DFT results

[r2SCAN+rVV10] hexagonal ordered Hg0.4Zn0.6Te (space group P-6m2, hexagonal): net spin moment = 0.00 Bohr magnetons per atom
[r2SCAN+U] monoclinic LaMnRhO4 (space group P2_1/c, monoclinic): average volume per atom = 12.4 Å³/atom
[r2SCAN] MgB4 (space group Pnma): density = 2.53 g/cm3, energy relative to competing phases = -7 meV atom⁻¹, cohesive energy E_c = 5.47 eV/atom [observed: density 2.495 g/cm³ (pycnometry)]
[r2SCAN+rVV10] hexagonal Ge5OSe4 (space group P6_3/mmc, hexagonal): average volume per atom = 23.6 Å³/atom
[r2SCAN+rVV10] tetragonal BeCdSn2As4 (space group I-42m, tetragonal): density = 5.53 g/cm3, energy relative to competing phases = 10 meV atom⁻¹, cohesive energy E_c = 3.26 eV/atom
[r2SCAN+rVV10] monoclinic Ag5TiS4 (space group P2/c, monoclinic): average volume per atom = 19.2 Å³/atom
[r2SCAN+U] monoclinic Li6Mn2O5F3 (space group Cc, monoclinic): theoretical direct gap E_g^dir = 1.33 eV
[r2SCAN] trigonal Sc2In2N3 (space group P-3m1, trigonal): formation enthalpy = -1.22 eV/atom